First-principles data

- Nb2W4Si5 (Ibam): r2SCAN colour CIELAB (L*) 76, colour CIELAB (a*) 0.00, colour CIELAB (b*) 4, colour CIELAB (C*) 4
- C$_{4}$H$_{12}$N$_{2}$O$_{6}$V$_{2}$ (P2$_{1}$/c): r²SCAN+U+rVV10 nearest neighbours (N–H) 1.03 Å, nearest neighbours (H–C) 1.09 Å, nearest neighbours (V–O) 1.62 Å, nearest neighbours (H–O) 1.64 Å
- PdAu2Sn2 (C2/c): r2SCAN resistivity times mean free path along worst axis 18.4 ×10⁻¹⁶ Ω m²
- La$_{3}$BiAs (Pnma): r²SCAN+rVV10 states at Fermi level with spin-orbit coupling 0.52 per eV per atom